Calculated properties

Q: What does PBE give for TlF (P4/nmm)?
A: The density is 6.67 g/cm³, the energy above competing phases is -306 meV/atom and the cohesive energy is 3.32 eV/atom.
Experimentally, TlF (Pbcm) has a density of 8.23 g/cm³ (277 K) and a cohesive energy of 582 kJ/mol, or 3.02 eV per atom (heats of formation).

Task: estimate the r2SCAN result for AgTaF6 (P42/mcm).
Answer: density 5.69 g/cm³ and cohesive energy 4.98 eV/atom

Task: estimate the r2SCAN result for cubic CaO (calcia) (F-43m) (no spin).
Answer: density 2.64 g/cm³ and cohesive energy 5.43 eV/atom
When CaO (Fm-3m) is measured, the density is 3.4 g/cm³ (298 K) and the cohesive energy is 254.7 kcal/mol (experimental atomization energy per formula unit).

Task: estimate the PBE result for rhombohedral Y8Si3I8 (R-3m).
Answer: density 4.33 g/cm³, energy above competing phases 29 meV/atom, cohesive energy 4.17 eV/atom and states at Fermi level 0.54 per eV per atom

Q: What does r2SCAN+rVV10 give for triclinic PdPtI4 (P-1)?
A: The density is 6.79 g/cm³, the energy above competing phases is 53 meV/atom and the cohesive energy is 2.90 eV/atom.

Q: What does r2SCAN give for orthorhombic Mg2NbNi2As3 (Imm2)?
A: The density is 6.07 g/cm³, the energy above competing phases is 88 meV/atom, the cohesive energy is 3.99 eV/atom and the states at Fermi level is 0.24 per eV per atom.

Q: What does r2SCAN+rVV10 give for cubic Ba2BiScO6 (Fm-3m)?
A: The density is 7.11 g/cm³, the energy above competing phases is -115 meV/atom and the cohesive energy is 5.59 eV/atom.

Q: What does r2SCAN give for tetragonal CeFe8Rh4 (I4/mmm)?
A: The density is 8.68 g/cm³, the energy above competing phases is 165 meV/atom, the cohesive energy is 4.96 eV/atom and the states at Fermi level is 0.75 per eV per atom.

Task: estimate the r2SCAN+U+rVV10 result for monoclinic LiMnF4 (C2/c).
Answer: density 3.61 g/cm³

Q: What does PBE give for tetragonal LaRuC (P4/nmm) (no spin)?
A: The density is 7.09 g/cm³, the cohesive energy is 6.29 eV/atom and the states at Fermi level is 1.05 per eV per atom.

Q: What does r2SCAN+rVV10 give for triclinic As4TeSe5 (P-1)?
A: The density is 5.06 g/cm³, the energy above competing phases is 7 meV/atom and the cohesive energy is 2.93 eV/atom.

Q: What does PBEsol give for ilmenite TiSnO3?
A: The density is 4.64 g/cm³.